According to hybrid DFT (HSE06), TaV₅C₆ (space group C2/m) has a D(E) averaged from about 0.4 eV below to about 0.4 eV above EF of 0.403 states/eV per atom.
According to DFT (r2SCAN), Mg₉In₂Al (space group P4/mmm) has a D(E) averaged from about 0.4 eV below to about 0.4 eV above EF of 0.376 states/eV per atom.
According to v2-sregTM, a neutral Pt-on-Se antisite (site 3 of 4) in TiSnPt2Se8 (space group C2/m) (24-atom cell) has a D(E) averaged from about 0.4 eV below to about 0.4 eV above EF of 0.317 states/eV per atom.
At the DFT (PBEsol) level, Ge(In) (site 1 of 3) in IrIn₆ (space group P4/mmm) (1 of 24 replaced) shows a D(E) averaged from about 0.4 eV below to about 0.4 eV above EF of 0.426 states/eV per atom.
At the DFT (r2SCAN) level, TiNbAl₃Pt₃ (space group Pmm2) shows a D(E) averaged from about 0.4 eV below to about 0.4 eV above EF of 0.594 states/eV per atom, an isotropic shear modulus μ (Hill approximation) of 78.48 GPa, a VRH Young's modulus of 204.8 GPa, an enthalpy of mixing ΔH_mix from the Pmmn end members Nb₂Al₃Pt₃ and Ti₂Al₃Pt₃ of 0.659 meV/atom, a VRH Poisson's ratio of 0.305 and a vL (polycrystal) of 5.087 km s⁻¹.
At the DFT-LDA level, CoWP₂ (space group P6₃/mmc) shows a D(E) averaged from about 0.4 eV below to about 0.4 eV above EF of 0.413 states/eV per atom.
According to DFT (PBEsol), Ir substituting for Pt in L10 CoPt (space group P4/mmm) (6.25% Ir) has a D(E) averaged from about 0.4 eV below to about 0.4 eV above EF of 1.203 states/eV per atom, an electron spin polarization in an energy window around EF of -47.31 %, a total spin magnetic moment of the cell of 35.72 μ_B and a largest local magnetic moment (spin contribution) of 1.877 μ_B.
According to DFT-LDA, Sb(Te) (site 2 of 2) in NbWSe₃Te (space group P3m1) (1 of 6 replaced) has a D(E) averaged from about 0.4 eV below to about 0.4 eV above EF of 0.554 states/eV per atom.
According to DFT (PBEsol), Ga(Pt) (q = 0) in SrPt₃Ga₂ (space group P6/mmm) (cell size N_atoms = 36) has a D(E) averaged from about 0.4 eV below to about 0.4 eV above EF of 0.333 states/eV per atom.
At the hybrid DFT (HSE06) level, LaRu₂GeN (space group Cmcm) shows a D(E) averaged from about 0.4 eV below to about 0.4 eV above EF of 0.364 states/eV per atom.
According to DFT (PBEsol), v(Ca) (q = 0) in CaScS₂ (space group R-3m) (cell size N_atoms = 28) has a D(E) averaged from about 0.4 eV below to about 0.4 eV above EF of 0.369 states/eV per atom.
At the DFT (r2SCAN) level, Ir(Rh) in Hf₃Rh₂In₃ (space group P-62m) (1 of 6 replaced) shows a D(E) averaged from about 0.4 eV below to about 0.4 eV above EF of 0.424 states/eV per atom.
At the DFT (PBEsol) level, Zn(Cu) in Pd₇Cu₂ (space group P-31m) (16.7% Zn doping) shows a D(E) averaged from about 0.4 eV below to about 0.4 eV above EF of 1.161 states/eV per atom.
At the DFT (PBEsol) level, Bi(Sn) in LaPt₃Sn (space group P2) (1 of 6 replaced) (remark: doubtful: it relaxed to a cell whose proportions differ from the given one's by over 8%) shows a D(E) averaged from about 0.4 eV below to about 0.4 eV above EF of 0.412 states/eV per atom.
At the DFT (PBEsol) level, a neutral Pt vacancy in Fe2Co3Pt (space group P4/mmm) (24-atom cell) shows a D(E) averaged from about 0.4 eV below to about 0.4 eV above EF of 0.870 states/eV per atom, an electron spin polarization in an energy window around EF of -52.41 %, a total spin magnetic moment of the cell of 43.45 μ_B and a largest local magnetic moment (spin contribution) of 2.813 μ_B.
At the hybrid DFT (HSE06) level, v(Zn) (q = 0) in CaZnSi (space group P6₃/mmc) (cell size N_atoms = 24) shows a D(E) averaged from about 0.4 eV below to about 0.4 eV above EF of 0.166 states/eV per atom.
At the AM05 level, Ta₃Au (space group P4/mmm) shows a D(E) averaged from about 0.4 eV below to about 0.4 eV above EF of 0.893 states/eV per atom.
At the HISS level, Ni substituting for Si (next to 2 Si and 6 Zr) in ZrSi2 (space group C2/c) (1 in 20) shows a D(E) averaged from about 0.4 eV below to about 0.4 eV above EF of 0.198 states/eV per atom.
According to PBEsol+U, Oᵢ (q = 0) in HfNiZn₁₁ (space group P-1) (cell size N_atoms = 26) has a D(E) averaged from about 0.4 eV below to about 0.4 eV above EF of 0.296 states/eV per atom.
According to DFT (PBEsol), Au(Pd) in Mg₅PdZn₂ (space group Fmmm) (1 of 8 replaced) has a D(E) averaged from about 0.4 eV below to about 0.4 eV above EF of 0.322 states/eV per atom.
According to DFT (r2SCAN), Ru₅Si₃ (space group Pbam) has a D(E) averaged from about 0.4 eV below to about 0.4 eV above EF of 0.732 states/eV per atom.
At the DFT-LDA level, La₂PtNiZn₄ (space group Amm2) shows a D(E) averaged from about 0.4 eV below to about 0.4 eV above EF of 0.479 states/eV per atom.
According to hybrid DFT (HSE06), v(Ca) (q = 0) in Ca₂Pd₄Ga₃Sb (space group P-4m2) (cell size N_atoms = 30) has a D(E) averaged from about 0.4 eV below to about 0.4 eV above EF of 0.353 states/eV per atom.
At the r2SCAN+SOC level, Se substituting for Sb in AuSnSb (space group P213) (1 in 8) shows a D(E) averaged from about 0.4 eV below to about 0.4 eV above EF of 0.332 states/eV per atom.